* monoclinic zirconia (P2₁/c), Cl at the O position neighboring Mg at the Zr position (Cl_O–Mg_Zr), charge -1, on the O site with 3 Zr at 2.05 to 2.16 Å, atom: Cl with 1 Mg at 2.32 Å, 2 Zr at 2.46 to 2.54 Å and 6 O at 2.70 to 2.96 Å, part of the defect: PBEsol ΔSCF on r2SCAN geometries (remark: such values missed their lab check, which had only other elements) Cl 2p core-level binding energy shift relative to substitutional Cl on the O site in charge state +1 -0.65 eV